When thermal ALD of Mo on Mo(110) from MoOF4, then B2H6 (doses: 10 Pa for 2 s then 100 Pa for 10 s, with 5 s purges) is calculated with a mean-field microkinetic model on rev-vdW-DF2 (worse than guessing on published processes) (remark: this model missed its lab check; saturation is unsure, as dense layers rebuild the surface; no growth of Mo, with solid B2O3 favoured; that may be false, as this functional puts deposition too far uphill), the net Mo growth per cycle (200 °C) is 0.00 atoms/nm².